Calculated properties

Task: estimate the LDA result for BiHgS₂Cl (space group C2/m).
Answer: density 6.78 g/cm3

Task: estimate the r2SCAN+U result for NiMn₂F₆ (space group R3).
Answer: density 3.93 g/cm3 and E_compound − E_competing phases 78 meV per atom

Q: What does r2SCAN+D4 give for chalcostibite copper antimony disulfide (space group Pnma)?
A: The density is 5.04 g/cm3.
Measurements on CuSbS2 (Pnma) find a density of 5.01 g/cm³ (chalcostibite, calculated from X-ray cell).

Task: estimate the r2SCAN+U result for MgVBrCl₃ (space group P2/m).
Answer: density 2.96 g/cm3 and E_compound − E_competing phases 71 meV per atom